Computed values

bare Cu(111), reaction SiH3(nBu) → C4H11Si* + H* (by C-H scission; SiH3(nBu) = butylsilane), 0.88 nm² cell by r²SCAN+rVV10 => d<sub>TS</sub>(C–H) of the bond cleaved in the reaction 1.82 Å, lower bound on the magnitude of the imaginary vibrational frequency at the transition state 760 cm-1